r2SCAN+U run on Fe₃InO₆ in Cm finished: computed band gap = 2.54 eV
r2SCAN+U run on Gd₂Ni₂O₅ in P-1 finished: formation energy = -2.57 eV per atom
r2SCAN+rVV10 run on GaAlTeSe2 in Cc finished: formation energy = -0.69 eV per atom
r2SCAN+rVV10 run on GaAlSbSe in P-3m1 finished: net magnetic moment = 0.00 μB per atom
r2SCAN+U run on BaAl₈V₄O₁₇ in P6₃/mmc finished: computed least direct gap = 1.96 eV
hybrid DFT (HSE06) run on SiB₂O₅ in I4₁/a finished: computed band gap = 7.83 eV
r2SCAN+rVV10 run on CuWO₃(NO₃) in P2₁ finished: density = 5.06 g/cm³, energy above competing phases = 135 meV/atom, cohesive energy = 5.00 eV/atom, states at Fermi level = 0.06 per eV per atom
r2SCAN+rVV10 run on Ru₂VO₇ in P4₂/mmc finished: largest atomic moment = 0.45 μB, magnetisation = 0.00 T, size of the spin polarisation at Fermi level = 0.00 %, lead of parallel spins over the best other order = -28 meV per magnetic atom
r2SCAN+rVV10 run on ZnSn₂Sb₂ in C2 finished: volume = 31.8 Å³ per atom
DFT (r2SCAN) run on A15 Nb3Ge in Pm-3n finished: density = 8.56 g/cm³, cohesive energy = 6.13 eV/atom, states at Fermi level = 1.34 per eV per atom [lab value: density 8.47 g/cm³ (β-W type, X-ray density)]
DFT (r2SCAN) run on ZrTi₂C in R-3m finished: formation energy = -0.51 eV per atom
DFT (r2SCAN) run on Pd₂AuGaO₅ in P2/m finished: formation energy = -0.81 eV per atom